compound, space group, case, theory, remark, result
Al₇CCl₁₂, "R3̄, No. 148", -, PET-MAD-S 1.6 (machine-learned potential), without LO-TO splitting, highest Γ-point phonon frequency 536 1/cm
ordered MoS₀.₅Se₁.₅, -, "two-dimensional structure, biaxial strain ε_∥ = -0.8%", DFT-LDA, doubtful, conduction band minimum below the vacuum level 4.3 eV